Simulation summary

When SiHOC(CH3)(CHC(CH3)(O))* → acac* + SiH* on Ir(211) (acac: acetylacetonate) is calculated with RPBE//rev-vdW-DF2 (remark: not checked against measurements), the reaction energy (each species adsorbed separately) is -0.79 eV. When the reaction BuPO3H2 → C4H10O3P* + H* (by C-H scission; BuPO3H2 = butylphosphonic acid) on bare Cu(111) (1.48 nm² cell) is calculated with optB88-vdW//r2SCAN+rVV10 (remark: not checked against measurements), the reaction energy (from the separated reactants to the adsorbed products, with the surface annealed) is -0.30 eV. When the reaction Mo(cht)(CO)3 → Mo(cht)(CO)3* (between the inhibitors; Mo(cht)(CO)3 = tricarbonyl(cycloheptatriene)molybdenum) at a full inhibitor layer of bis(dimethylamino)dimethylsilane (bound by SiMe2(NMe2)2 → SiC4H12N* + C2H6N*; 1.3 per nm²) on clean (110) surface of tungsten (1.48 nm² cell) is calculated with r2SCAN+rVV10 (remark: not checked against measurements; the inhibitors move aside, over an unknown barrier), the reaction energy (from the separated reactants to the adsorbed products) is -3.06 eV. We ran rev-vdW-DF2 on the reaction CHCO* → CH* + CO* on Mo(110) (remark: not checked against measurements) and found that its reaction energy (each species adsorbed separately) is -0.22 eV.